DFT results

| formula | case | functional | remark | isotropic ⁶⁹Ga hyperfine interaction A_iso [MHz] | smallest-magnitude principal value of the ⁶⁹Ga hyperfine tensor [MHz] | ⁶⁹Ga HFC tensor principal value of intermediate magnitude [MHz] | principal value of A(⁶⁹Ga) with the largest magnitude [MHz] |
|---|---|---|---|---|---|---|---|
| non-crystalline Ga2O3 | Ga atom (neighbours O at 1.84, 1.89, 1.92 and 2.11 Å; H at 1.71 Å; nearest metal Ga at 2.90 Å; 1.71 Å from the defect) at an O vacancy holding one H (charge 0; as H on metal; the missing O was bonded to 4 Ga; nearest metals Ga at 1.6 Å, Ga at 2.0 Å, Ga at 2.2 Å, Ga at 2.2 Å and Ga at 3.3 Å) | r²SCAN | not checked against measurements; a learned potential made the glass; it may ionize in a larger cell; this method's Ga and In couplings were 30 to 70% too small in two measured radicals; the isotropic part lacks core polarization; this form is never the stable one in HSE06 | 487 | 466 | 467 | 526 |
| a-InGaZnO4 (low density, 4.75 g/cc) | Ga atom (neighbours O at 1.84, 1.86, 1.91 and 1.94 Å; nearest metal Ga at 2.81 Å; 3.99 Å from the defect) at an O vacancy (charge +1; the missing O was bonded to 1 Ga and 2 Zn; nearest metals Ga at 1.8 Å, Zn at 2.6 Å, Zn at 2.8 Å, In at 3.0 Å and Ga at 3.7 Å) | LAK on r2SCAN geometries | not checked against measurements; a learned potential made the glass; the isotropic part lacks core polarization; this form is never the stable one in HSE06 | 28.3 | 26.8 | 28.3 | 29.8 |
| non-crystalline Ga-Zn oxide of metal composition Ga:Zn = 5:1 | Ga atom (neighbours O at 1.82, 1.84, 1.85 and 1.85 Å; nearest metal Ga at 3.09 Å; 3.67 Å from the defect) at an O vacancy holding one H (charge 0; as H on metal; the missing O was bonded to 3 Ga; nearest metals Ga at 1.6 Å, Ga at 1.8 Å, Ga at 2.3 Å, Ga at 3.4 Å and Ga at 3.5 Å) | r²SCAN | not checked against measurements; a learned potential made the glass; this method's Ga and In couplings were 30 to 70% too small in two measured radicals; the isotropic part lacks core polarization; this form is never the stable one in HSE06 | 56.2 | 53.6 | 53.8 | 61.1 |